compound, space group, case, functional, remark, result
fluorite iridium dioxide, -, -, DFT (PBEsol), doubtful, mean distance to the nearest neighbour 2.124 Å; lattice constant a 4.904 Å; mean distance from the Ir site to its 8 nearest neighbours 2.124 Å
SrAg2Si2, I4/mmm, "+3% biaxial strain in the (001) plane, other dimensions held", DFT (PBEsol), -, mean distance to the nearest neighbour 2.679 Å; shortest distance from Ag to its first shell of neighbours 2.642 Å; longest distance from Ag to its first shell of neighbours 2.642 Å
Sr2HgCrS4, "P4/mmm, No. 123", [001]–[100] shear strain: +1.5%, DFT (PBEsol), -, mean distance to the nearest neighbour 2.479 Å; shortest distance from Cr to its first shell of neighbours 2.265 Å; longest distance from Cr to its first shell of neighbours 2.265 Å
Ge4N4OS, "Cm, No. 8", "-3% (001) biaxial strain, out-of-plane dimension fixed", DFT-LDA, -, mean distance to the nearest neighbour 1.828 Å; shortest distance from N to its first shell of neighbours 1.809 Å; longest distance from N to its first shell of neighbours 1.850 Å